Computed values

compound  space group  case  theory  result
orthorhombic CuPSe  Pnma, orthorhombic  -  DFT-r2SCAN  bulk modulus 77 GPa
cubic Sr4MgPd  F-43m, cubic  wavelength: 633, thickness: 10  r2SCAN, for the best-conducting or the mean polarisation  energy of the lowest plasmon for the best-conducting or the mean polarisation 6.86 eV